Relaxed structures from a DFT study of these cases:
- N on O's site with added H near the interface of amorphous Al2O3 on amorphous InGaZnO4
- N on O's site near the interface of amorphous Al2O3 on amorphous InGaZnO4

They can include metastable forms and reference structures, such as a clean host or a free molecule. Learned potentials proposed many of the starting structures, and made any amorphous part.

A periodic cell (Al52Ga20In20NO157Zn20, charge +5), relaxed in HSE06:
270
Lattice="11 0 0 0 11 0 0 0 25.6374" pbc="T T T"
Ga 8.285 3.678 0.211
O 0.244 9.847 0.231
O 7.503 9.419 0.324
In 2.536 3.849 0.459
Zn 6.819 0.208 0.64
Zn 3.473 0.56 0.66
O 5.647 7.146 0.702
Ga 5.726 5.237 0.975
O 8.928 5.281 0.965
In 10.908 6.08 1.009
In 9.385 9.056 1.008
O 5.784 3.179 1.135
In 3.529 7.444 1.099
O 1.386 7.647 1.153
Zn 10.926 2.815 1.536
O 3.84 5.242 1.475
O 9.006 2.614 1.553
O 0.347 0.89 1.681
O 2.993 2.184 1.726
O 3.324 9.915 1.732
Zn 1.454 9.588 1.787
O 0.698 4.454 2.209
O 9.746 7.485 2.41
O 5.925 0.349 2.478
Ga 5.873 2.197 2.609
O 8.858 10.4 2.703
O 6.365 5.445 2.799
Zn 8.454 5.827 2.752
Ga 10.434 0.233 3.108
O 4.178 7.636 3.11
Zn 4.364 4.799 3.344
Zn 8.955 2.83 3.443
Ga 2.845 2.099 3.526
O 0.504 9.662 3.536
In 4.286 9.908 3.536
O 7.181 2.324 3.909
O 4.613 2.851 3.893
In 6.078 7.238 3.94
Ga 10.734 7.924 3.896
Ga 0.54 4.78 4.048
O 1.037 6.599 4.011
O 9.547 4.593 4.112
In 7.416 10.97 4.165
O 10.156 1.503 4.372
O 1.686 3.194 4.43
O 2.974 0.514 4.501
Zn 2.852 7.068 4.525
O 6.045 9.314 4.508
O 8.047 6.919 4.635
O 3.642 5.329 5.056
Zn 1.644 10.011 5.081
O 3.194 8.863 5.239
Ga 5.843 2.592 5.408
O 6.245 0.85 5.707
Zn 0.152 2.486 5.705
In 8.33 5.126 5.723
O 10.408 8.098 5.672
O 0.508 4.732 6.043
O 5.702 6.957 5.992
O 8.518 10.322 5.996
O 6.591 4.126 6.114
In 2.526 4.089 6.355
In 8.464 8.197 6.399
Zn 3.062 0.908 6.543
Zn 5.078 5.315 6.649
In 4.874 8.698 6.558
O 4.265 2.653 6.705
Zn 0.105 6.524 6.656
O 0.968 10.554 6.788
O 1.609 2.327 7.128
O 9.753 2.292 7.211
In 10.016 0.116 7.307
O 9.114 6.215 7.32
O 4.438 10.591 7.312
In 6.801 10.908 7.416
O 1.582 7.455 7.473
O 6.915 8.845 7.704
O 3.568 5.204 7.931
Ga 1.064 9.109 7.979
Ga 4.533 2.272 8.496
O 10.303 9.07 8.547
O 6.234 1.599 8.616
O 8.478 0.257 8.709
In 8.181 2.456 8.679
In 0.304 2.944 8.716
Zn 2.99 7.1 8.653
O 4.503 8.293 8.717
O 6.694 4.15 8.781
Ga 3.988 10.129 9.114
O 3.519 0.97 9.32
N 6.981 5.245 9.269
Zn 9.228 5.688 9.254
O 2.177 9.637 9.342
O 0.006 0.989 9.432
O 6.021 6.009 9.404
O 9.521 3.766 9.612
O 1.549 4.235 9.718
In 6.387 8.281 9.738
Ga 3.323 4.768 9.772
Zn 1.738 0.406 10.005
O 4.367 3.307 10.027
Ga 9.999 8.166 10.125
O 8.249 7.487 10.181
O 5.538 10.203 10.341
O 10.712 6.505 10.361
O 3.116 6.463 10.539
Zn 6.171 1.05 10.566
In 9.494 0.285 10.673
O 7.952 1.73 10.78
O 9.973 9.462 11.441
Ga 3.463 2.522 11.529
In 0.982 5.23 11.529
O 2.065 1.367 11.631
In 9.034 3.118 11.821
Ga 3.98 7.49 11.841
Zn 7.926 6.612 11.924
O 5.847 7.729 11.933
O 3.324 9.261 11.949
O 3 4.187 12.136
O 4.973 1.497 12.175
O 10.891 3.63 12.279
Zn 4.813 10.432 12.346
O 8.025 4.817 12.373
O 10.032 1.07 12.639
Ga 0.866 1.295 13.012
O 8.245 7.997 13.228
Ga 9.809 9.021 13.255
Ga 2.111 9.195 13.322
O 0.521 8.226 13.416
O 3.457 6.936 13.46
Zn 3.974 4.98 13.601
O 0.629 5.593 13.578
Ga 5.834 2.263 13.668
O 7.686 2.352 13.664
Ga 6.496 8.349 13.711
O 5.747 4.076 13.828
O 6.037 10.158 13.87
O 1.453 10.799 13.917
Al 7.67 4.252 14.027
Al 0.041 4.017 14.113
O 1.018 2.553 14.263
Al 0.579 6.939 14.664
O 9.527 10.031 14.722
In 9.175 1.126 14.788
O 9.364 3.863 14.765
O 7.417 5.694 15.021
O 3.04 9.142 14.953
O 5.203 1.504 15.235
O 5.654 7.612 15.214
Al 3.618 7.457 15.327
O 4.077 5.675 15.524
Al 6.028 10.936 15.523
O 10.136 7.248 15.6
O 1.935 6.754 15.699
Al 1.965 10.411 15.675
O 3.016 3.424 15.778
Al 5.796 5.704 15.855
Al 1.352 2.506 16.041
O 0.603 4.275 16.002
O 7.64 0.381 16.085
Al 2.385 5.052 16.142
Al 8.568 6.535 16.119
Al 9.827 8.99 16.212
O 2.233 1.008 16.262
O 10.472 1.898 16.311
O 0.517 9.602 16.344
Al 4.527 2.774 16.397
O 8.143 8.294 16.369
Al 9.759 3.57 16.639
O 5.767 4.056 16.686
O 5.455 9.768 16.701
Al 6.469 8.255 16.911
O 8.056 2.767 17.198
O 8.865 5.117 17.165
O 6.624 6.415 17.339
O 3.894 7.681 17.282
Al 7.255 4.26 17.616
O 2.719 10.157 17.604
Al 7.816 1.111 17.711
O 4.258 1.939 17.893
O 2.438 5.209 17.883
Al 4.18 9.312 17.851
O 1.468 2.568 18.005
Al 2.595 1.057 18.111
Al 0.99 9.561 18.055
Al 2.7 6.875 18.354
O 10.12 9.071 18.401
O 10.267 3.484 18.462
O 6.427 0.513 18.62
O 9.287 0.753 18.634
O 1.331 7.939 18.58
Al 10.839 1.77 18.66
Al 1.09 4.284 18.668
O 6.648 8.509 18.684
O 0.848 0.182 18.791
O 0.051 5.723 18.871
Al 7.143 6.791 19.124
Al 9.391 5.037 19.196
Al 10.647 7.413 19.247
O 7.412 4.727 19.303
O 8.885 6.836 19.274
Al 5.074 1.509 19.447
O 4.499 9.347 19.629
Al 9.434 10.261 19.579
O 3.306 0.878 19.84
Al 6.332 9.967 19.791
O 3.428 6.721 19.948
O 1.847 4.207 20.336
O 5.917 6.387 20.347
O 0.411 1.881 20.42
O 5.926 2.804 20.433
O 7.963 10.151 20.468
Al 0.939 0.159 20.685
Al 4.802 7.756 20.739
Al 6.109 4.619 20.775
O 2.048 9.738 20.831
O 5.533 0.356 20.866
O 9.714 4.693 20.914
Al 3.722 10.478 20.921
O 0.051 7.462 20.976
O 10.415 10.308 21.006
Al 2.908 5.453 21.056
O 6.154 8.791 21.445
Al 1.265 2.96 21.459
O 4.337 4.572 21.662
Al 1.631 8.137 21.739
Al 6.545 1.664 21.781
Al 0.002 5.759 21.778
O 3.574 8.187 22.019
O 1.763 6.254 22.13
Al 7.567 9.602 22.102
O 8.21 2.315 22.212
O 7.152 4.83 22.282
Al 8.836 4.151 22.361
O 0.942 0.434 22.5
O 2.643 2.417 22.502
O 0.383 3.938 22.592
O 3.833 10.901 22.737
Al 10.572 10.183 22.811
Al 4.093 3.336 22.904
O 6.985 0.09 23.004
O 9.027 9.037 22.956
O 5.545 2.341 23.118
O 9.75 5.89 23.08
Al 2.418 0.798 23.275
O 0.752 8.829 23.25
Al 4.119 7.907 23.642
Al 6.563 5.744 23.677
O 5.019 6.449 23.704
Al 9.251 7.423 23.725
Al 5.322 10.818 23.705
Al 8.619 1.617 23.806
O 9.949 0.462 24.158
O 9.29 3.467 24.169
O 7.563 7.137 24.216
Al 0.075 3.86 24.277
O 5.339 9.12 24.26
O 4.026 3.452 24.686
O 2.822 8.037 24.815
O 2.104 0.468 24.942
Al 5.677 2.594 24.987
Al 1.026 8.365 24.975
O 7.449 1.907 25.14
O 6.661 4.562 25.053
O 5.144 0.768 25.236
O 1.022 5.041 25.189
O 10.267 7.624 25.181
Al 6.505 8.174 25.199
O 0.574 2.511 25.302
Al 0.386 0.676 25.441

A periodic cell (Al52Ga20In20NO157Zn20, charge +4, net moment 1 μB), relaxed in HSE06:
270
Lattice="11 0 0 0 11 0 0 0 25.6374" pbc="T T T"
Ga 8.276 3.682 0.218
O 0.247 9.846 0.218
O 7.508 9.424 0.304
In 2.527 3.858 0.469
Zn 6.827 0.212 0.641
Zn 3.477 0.557 0.663
O 5.636 7.142 0.669
Ga 5.722 5.238 0.97
O 8.922 5.283 0.966
In 10.905 6.078 1.011
In 9.387 9.057 1.011
O 5.792 3.177 1.128
In 3.526 7.452 1.101
O 1.382 7.646 1.136
O 9.004 2.612 1.548
Zn 10.923 2.811 1.538
O 3.838 5.245 1.466
O 0.347 0.887 1.673
O 2.995 2.181 1.716
O 3.329 9.896 1.713
Zn 1.453 9.586 1.783
O 0.725 4.447 2.183
O 9.749 7.483 2.403
O 5.925 0.351 2.457
Ga 5.876 2.197 2.608
O 8.859 10.404 2.678
O 6.358 5.443 2.784
Zn 8.456 5.82 2.768
Ga 10.436 0.226 3.106
O 4.184 7.632 3.104
Zn 4.375 4.802 3.342
Zn 8.959 2.821 3.448
Ga 2.85 2.097 3.519
O 0.505 9.658 3.526
In 4.283 9.9 3.533
O 7.185 2.312 3.906
O 4.615 2.851 3.885
Ga 10.739 7.915 3.893
Ga 0.554 4.781 4.033
O 1.051 6.599 3.974
In 6.084 7.229 3.954
O 9.575 4.583 4.09
In 7.412 10.962 4.157
O 10.165 1.496 4.367
O 1.69 3.196 4.418
O 2.972 0.507 4.481
Zn 2.857 7.067 4.525
O 6.049 9.308 4.49
O 8.052 6.877 4.637
O 3.651 5.331 5.049
Zn 1.638 10.003 5.082
O 3.194 8.862 5.235
Ga 5.841 2.588 5.412
O 6.212 0.835 5.691
Zn 0.163 2.493 5.696
In 8.377 5.085 5.748
O 10.413 8.098 5.665
O 0.523 4.75 6.031
O 5.699 6.973 6.003
O 8.512 10.319 5.976
O 6.592 4.123 6.108
In 2.534 4.095 6.351
In 8.456 8.185 6.389
Zn 3.053 0.908 6.527
Zn 5.094 5.318 6.642
In 4.865 8.713 6.57
O 4.261 2.655 6.708
Zn 0.108 6.532 6.671
O 0.973 10.562 6.787
O 1.617 2.33 7.123
O 9.757 2.322 7.193
In 10.01 0.135 7.272
O 9.13 6.226 7.336
O 4.412 10.605 7.331
In 6.804 10.919 7.407
O 1.578 7.47 7.489
O 6.913 8.858 7.706
O 3.572 5.229 7.921
Ga 1.061 9.129 7.991
Ga 4.523 2.268 8.5
O 6.227 1.607 8.616
O 10.307 9.087 8.569
O 8.484 0.278 8.69
In 8.173 2.48 8.654
In 0.301 2.96 8.703
Zn 2.99 7.12 8.663
O 4.503 8.306 8.737
O 6.676 4.173 8.79
Ga 3.988 10.138 9.136
N 6.968 5.26 9.289
Zn 9.243 5.699 9.258
O 0.006 1.016 9.444
O 3.542 0.98 9.39
O 6.01 6.027 9.435
O 2.175 9.651 9.358
O 9.516 3.777 9.622
O 1.557 4.232 9.726
Ga 3.326 4.78 9.742
In 6.404 8.296 9.735
Zn 1.73 0.423 10.007
O 4.366 3.324 10.027
Ga 10.015 8.169 10.136
O 8.261 7.49 10.195
O 10.722 6.507 10.395
O 5.545 10.205 10.367
Zn 6.173 1.058 10.561
O 3.117 6.459 10.551
In 9.486 0.286 10.656
O 7.951 1.74 10.775
Ga 3.46 2.52 11.516
In 1.005 5.226 11.54
O 9.98 9.471 11.453
O 2.064 1.363 11.649
In 9.045 3.136 11.785
Ga 3.987 7.488 11.846
Zn 7.938 6.612 11.926
O 5.853 7.722 11.953
O 3.331 9.258 11.961
O 4.973 1.507 12.182
O 2.988 4.168 12.168
O 10.896 3.63 12.292
Zn 4.824 10.438 12.338
O 8.035 4.818 12.387
O 10.024 1.071 12.654
Ga 0.857 1.295 13.014
O 8.251 7.991 13.247
Ga 9.809 9.027 13.256
Ga 2.112 9.196 13.324
O 0.522 8.227 13.432
O 3.458 6.934 13.467
Zn 3.971 4.975 13.602
O 0.634 5.589 13.597
Ga 5.829 2.269 13.669
O 7.679 2.355 13.678
Ga 6.497 8.346 13.709
O 5.748 4.085 13.851
O 6.038 10.154 13.876
O 1.45 10.797 13.925
Al 7.679 4.24 14.031
Al 0.04 4.012 14.116
O 1.001 2.541 14.281
Al 0.581 6.939 14.673
O 9.527 10.031 14.73
In 9.179 1.131 14.779
O 9.369 3.853 14.782
O 7.427 5.682 15.031
O 3.037 9.138 14.961
O 5.202 1.502 15.241
O 5.657 7.602 15.217
Al 3.618 7.451 15.326
O 4.074 5.669 15.532
Al 6.032 10.935 15.521
O 10.14 7.244 15.616
O 1.935 6.752 15.713
Al 1.96 10.409 15.675
O 3.014 3.417 15.786
Al 5.797 5.689 15.845
O 0.604 4.269 16.02
O 7.643 0.383 16.085
Al 1.35 2.502 16.051
Al 2.384 5.047 16.146
Al 8.572 6.532 16.125
Al 9.825 8.988 16.212
O 2.232 1.002 16.27
O 10.471 1.889 16.338
Al 4.525 2.767 16.4
O 8.142 8.288 16.377
O 0.516 9.599 16.351
Al 9.76 3.566 16.645
O 5.762 4.049 16.694
O 5.456 9.765 16.699
Al 6.463 8.244 16.905
O 8.054 2.768 17.207
O 8.868 5.115 17.175
O 6.622 6.402 17.34
O 3.898 7.678 17.285
Al 7.252 4.263 17.616
O 2.719 10.153 17.612
Al 7.814 1.109 17.71
Al 4.182 9.309 17.849
O 4.256 1.933 17.897
O 2.44 5.205 17.889
O 1.471 2.565 18.012
Al 2.594 1.052 18.116
Al 0.992 9.558 18.059
Al 2.7 6.873 18.351
O 10.12 9.068 18.409
O 10.268 3.483 18.468
O 6.426 0.508 18.618
O 9.282 0.751 18.638
Al 10.835 1.765 18.647
O 1.331 7.934 18.58
Al 1.085 4.282 18.665
O 6.641 8.502 18.681
O 0.844 0.18 18.79
O 0.047 5.723 18.868
Al 7.139 6.786 19.123
Al 9.389 5.036 19.194
Al 10.644 7.412 19.246
O 7.41 4.724 19.306
O 8.881 6.835 19.276
Al 5.074 1.502 19.449
O 4.496 9.343 19.627
Al 9.432 10.26 19.582
O 3.301 0.874 19.845
Al 6.329 9.96 19.789
O 3.425 6.72 19.948
O 1.838 4.207 20.335
O 5.911 6.38 20.343
O 0.406 1.88 20.416
O 5.928 2.796 20.432
O 7.959 10.145 20.465
Al 0.935 0.161 20.683
Al 4.8 7.751 20.738
Al 6.106 4.612 20.773
O 2.04 9.735 20.823
O 5.529 0.349 20.862
O 9.713 4.692 20.911
Al 3.716 10.47 20.922
O 0.049 7.459 20.974
O 10.411 10.312 21.009
Al 2.904 5.449 21.052
O 6.154 8.783 21.437
Al 1.258 2.958 21.456
O 4.332 4.561 21.649
Al 1.627 8.138 21.737
Al 6.544 1.655 21.786
Al 0 5.758 21.776
O 3.57 8.197 22.012
O 1.762 6.254 22.126
Al 7.561 9.599 22.101
O 8.21 2.313 22.211
O 7.151 4.828 22.276
Al 8.835 4.154 22.359
O 0.944 0.435 22.496
O 2.639 2.42 22.498
O 0.377 3.938 22.589
O 3.829 10.902 22.733
Al 10.57 10.186 22.813
Al 4.088 3.338 22.905
O 6.97 0.084 22.992
O 9.024 9.039 22.952
O 5.542 2.345 23.114
O 9.742 5.893 23.071
O 0.749 8.829 23.244
Al 2.417 0.803 23.274
Al 4.116 7.9 23.635
Al 6.557 5.743 23.669
O 5.009 6.439 23.657
Al 9.245 7.425 23.723
Al 5.315 10.813 23.704
Al 8.634 1.637 23.811
O 9.95 0.467 24.151
O 9.288 3.472 24.165
O 7.554 7.14 24.201
O 5.336 9.114 24.248
Al 0.074 3.861 24.276
O 4.019 3.453 24.685
O 2.82 8.03 24.803
O 2.108 0.472 24.939
Al 5.673 2.593 24.985
O 6.657 4.564 25.043
Al 1.024 8.36 24.972
O 7.449 1.908 25.131
O 5.143 0.767 25.228
O 1.016 5.048 25.175
O 10.262 7.623 25.174
Al 6.507 8.18 25.193
O 0.568 2.51 25.295
Al 0.391 0.675 25.442

A periodic cell (Al52Ga20In20O158Zn20), relaxed in r2SCAN:
270
Lattice="11 0 0 0 11 0 0 0 25.6374" pbc="T T T"
O 7.551 9.504 0.22
O 0.32 9.89 0.191
Ga 8.291 3.665 0.301
In 2.52 3.879 0.497
O 5.655 7.175 0.596
Zn 6.992 0.318 0.709
Zn 3.565 0.569 0.757
Ga 5.766 5.283 0.953
O 8.928 5.257 1.027
In 9.423 9.07 0.97
O 5.908 3.233 1.141
In 10.92 6.109 1.075
In 3.561 7.498 1.132
O 1.397 7.693 1.099
O 3.878 5.288 1.373
O 9.071 2.567 1.613
O 0.399 0.921 1.719
O 3.08 2.185 1.749
Zn 10.997 2.858 1.695
Zn 1.48 9.601 1.822
O 3.38 9.882 1.769
O 0.938 4.5 2.07
O 9.629 7.492 2.401
O 6.156 0.565 2.469
O 8.858 10.442 2.514
Ga 5.957 2.382 2.731
O 6.33 5.49 2.766
Zn 8.456 5.751 2.903
Ga 10.408 0.235 3.085
O 4.167 7.584 3.16
Zn 4.332 4.813 3.27
Zn 8.944 2.84 3.521
O 0.443 9.667 3.509
Ga 2.854 2.036 3.577
O 1 6.724 3.72
In 4.146 9.804 3.74
O 4.566 2.893 3.927
Ga 10.635 7.921 3.888
O 7.116 3.031 4.021
O 9.76 4.568 4.04
Ga 0.993 4.852 3.964
In 7.355 10.724 4.043
O 1.371 2.945 4.13
In 6.048 7.087 4.167
O 9.969 1.354 4.473
Zn 2.762 7.092 4.491
O 5.98 9.191 4.525
O 2.885 0.458 4.6
O 2.991 5.16 4.587
O 8.012 6.688 4.842
Zn 1.527 9.884 5.139
O 3.09 8.765 5.378
O 6.328 0.952 5.487
Ga 5.879 2.736 5.508
Zn 0.179 2.867 5.637
O 10.493 8.117 5.681
O 8.458 10.116 5.732
In 8.669 4.813 5.854
O 0.724 4.902 5.938
O 5.254 6.568 6.083
In 9.798 0.552 6.482
In 2.702 4.342 6.547
In 8.55 8.128 6.553
Zn 2.555 0.858 6.697
O 4.29 2.889 6.66
O 6.899 3.908 6.664
Zn 0.146 6.543 6.72
In 4.771 8.418 6.841
O 0.768 10.665 6.753
O 9.653 2.922 6.882
O 1.536 2.558 7.077
In 6.604 10.908 7.238
O 4.465 10.437 7.302
O 9.243 6.196 7.364
Zn 5.618 5.297 7.522
O 1.509 7.556 7.592
O 6.825 8.796 7.638
O 8.422 0.727 8.006
Ga 0.782 9.199 7.973
O 3.696 5.317 8.154
Ga 4.297 2.181 8.373
In 7.855 2.802 8.429
O 6.031 1.629 8.496
O 10.014 8.988 8.493
O 2.974 0.944 8.71
In 0.205 3.007 8.699
Zn 2.841 7.155 8.853
O 4.434 8.328 9.043
O 6.812 4.869 9.084
Ga 3.765 10.166 9.094
Zn 8.955 5.668 9.234
O 1.927 9.67 9.353
O 9.413 3.801 9.53
O 10.656 1.187 9.68
O 1.623 4.207 9.693
In 6.64 8.92 9.941
Zn 1.368 0.422 9.959
O 4.24 2.993 10.04
Ga 3.467 4.754 10.017
In 8.883 10.93 10.002
O 8.136 7.319 10.123
Ga 9.893 8.084 10.116
O 10.57 6.434 10.406
O 5.086 10.639 10.381
Zn 5.963 1.379 10.542
O 7.806 1.794 10.55
O 6.319 4.991 10.509
O 5.112 5.693 10.521
O 2.759 6.524 10.703
O 10.112 9.486 11.304
In 0.969 5.284 11.427
O 2.035 1.208 11.608
Ga 3.345 2.445 11.618
In 9.226 2.87 11.554
Ga 3.998 7.56 11.689
Zn 8.041 6.4 11.828
O 5.792 8.108 11.883
O 3.247 9.298 11.937
O 3.032 4.177 12.09
O 0.034 3.534 12.188
Zn 4.776 10.464 12.345
O 4.87 1.592 12.373
O 8.334 4.645 12.373
O 9.964 1.134 12.797
Ga 0.799 1.239 12.98
Ga 9.804 9.027 13.041
O 8.272 7.904 13.108
Ga 2.073 9.185 13.291
Zn 4.019 5.076 13.444
O 3.614 6.981 13.396
O 0.508 8.186 13.414
O 0.666 5.522 13.553
Ga 6.537 8.385 13.601
O 7.609 2.338 13.782
Ga 5.786 2.37 13.77
O 5.775 4.23 13.941
O 6.063 10.184 13.877
Al 0.131 3.913 13.986
Al 7.911 4.139 13.982
O 1.393 10.764 13.954
O 1.147 2.497 14.248
Al 0.597 6.873 14.616
O 9.504 9.972 14.564
In 9.198 1.124 14.768
O 9.518 3.692 14.773
O 7.597 5.571 14.991
O 3.022 9.104 14.952
O 5.754 7.54 15.13
Al 3.675 7.421 15.246
O 5.247 1.494 15.329
O 4.11 5.646 15.486
Al 6.091 10.923 15.511
Al 5.867 5.493 15.575
O 1.975 6.715 15.643
O 10.17 7.173 15.583
Al 1.942 10.367 15.67
O 3.079 3.372 15.824
Al 1.432 2.461 16.037
O 0.684 4.22 16.044
Al 9.832 8.94 15.965
O 7.718 0.317 16.106
Al 2.45 5.019 16.112
Al 8.597 6.493 16.153
O 2.287 0.946 16.286
O 8.195 8.279 16.35
O 10.578 1.828 16.405
O 0.457 9.595 16.374
Al 4.564 2.725 16.468
Al 9.883 3.533 16.629
O 5.806 4.002 16.686
O 5.491 9.724 16.662
Al 6.485 8.171 16.822
O 8.119 2.736 17.185
O 8.977 5.066 17.167
O 6.764 6.331 17.246
O 3.973 7.637 17.255
Al 7.319 4.256 17.56
O 2.728 10.085 17.627
Al 7.869 1.081 17.712
Al 4.22 9.274 17.817
O 2.51 5.181 17.869
O 4.282 1.892 17.958
O 1.551 2.535 18.033
Al 2.62 0.994 18.143
Al 0.977 9.514 18.086
Al 2.773 6.845 18.329
O 10.336 3.453 18.474
O 1.387 7.878 18.547
O 6.468 0.469 18.611
Al 10.89 1.734 18.604
Al 1.156 4.252 18.649
O 6.681 8.451 18.624
O 10.223 9.047 18.616
O 9.321 0.738 18.672
O 0.893 0.165 18.798
O 0.114 5.69 18.893
Al 7.192 6.746 19.061
Al 9.452 4.987 19.182
O 7.466 4.668 19.274
O 8.93 6.785 19.258
Al 10.695 7.383 19.266
Al 5.111 1.444 19.484
O 4.544 9.302 19.607
Al 9.482 10.268 19.648
Al 6.376 9.909 19.758
O 3.323 0.807 19.891
O 3.473 6.701 19.947
O 1.893 4.193 20.337
O 5.953 6.334 20.274
O 0.456 1.88 20.418
O 5.983 2.746 20.441
O 7.987 10.121 20.474
Al 0.989 0.171 20.703
Al 6.163 4.574 20.737
Al 4.86 7.709 20.726
O 2.036 9.701 20.812
O 5.574 0.291 20.866
O 9.762 4.664 20.914
Al 2.959 5.428 21.05
O 0.085 7.431 20.997
Al 3.744 10.38 20.963
O 10.433 10.391 21.083
O 6.224 8.713 21.415
Al 1.304 2.952 21.467
O 4.39 4.529 21.617
Al 1.651 8.133 21.747
Al 6.591 1.613 21.811
Al 0.053 5.735 21.793
O 3.628 8.271 21.977
O 1.834 6.255 22.13
Al 7.587 9.583 22.114
O 8.256 2.308 22.22
O 7.19 4.832 22.245
Al 8.866 4.162 22.366
O 1.034 0.441 22.523
O 2.697 2.436 22.5
O 0.438 3.947 22.607
O 3.877 10.908 22.762
Al 4.146 3.348 22.919
Al 10.622 10.223 22.862
O 6.99 0.072 22.989
O 9.065 9.055 22.965
O 5.592 2.341 23.126
O 9.763 5.9 23.056
O 0.788 8.834 23.246
Al 2.492 0.837 23.318
O 5.028 6.439 23.505
Al 6.581 5.758 23.637
Al 4.158 7.914 23.612
Al 9.276 7.432 23.721
Al 8.724 1.699 23.835
Al 5.357 10.833 23.76
O 10.017 0.511 24.166
O 9.328 3.498 24.167
O 7.574 7.16 24.175
O 5.378 9.117 24.215
Al 0.106 3.907 24.306
O 4.052 3.46 24.694
O 2.868 8.048 24.776
O 2.191 0.547 24.99
Al 5.71 2.621 25.018
O 6.679 4.584 24.997
Al 1.073 8.37 24.981
O 7.516 1.943 25.137
O 1.014 5.147 25.13
O 10.286 7.64 25.167
Al 6.56 8.232 25.188
O 5.208 0.791 25.267
O 0.598 2.567 25.348
Al 0.467 0.728 25.5
